Crystal & Functional & log10 of the forward rate coefficient in s⁻¹ at 200 °C & log10 of the forward rate coefficient in s⁻¹ at 300 °C & log10 of the forward rate coefficient in s⁻¹ at 400 °C & log10(k$_{rev}$/s⁻¹) at 300 °C, per site at unit coverages \\
\hline
reaction cyclo[C(CH3)(O)CHCHCHCHCH]* → PhMe* + O* on Mo(110) & harmonic transition-state theory on RPBE//rev-vdW-DF2 & 11.2 & 11.6 & 11.8 & -5.1 \\